DFT results

1. Sc2MgSi2 (P4/mbm, No. 127): PBE formation energy from the elements -0.67 eV atom⁻¹
2. Na4Ge2Te5 (P-1, No. 2): HSE06 computed smallest valence-to-conduction band separation at the same k-point 1.77 eV, computed band gap including spin-orbit coupling 1.63 eV
3. LuGaO3 (C2/m, No. 12): HSE06 atomic volume 13.0 A^3/atom
4. Li2ZnSiSe4 (Pc, No. 7): r²SCAN+rVV10 calculated density 3.91 g/cm3, E_compound − E_competing phases -18 meV/atom, cohesive energy per atom 3.54 eV atom⁻¹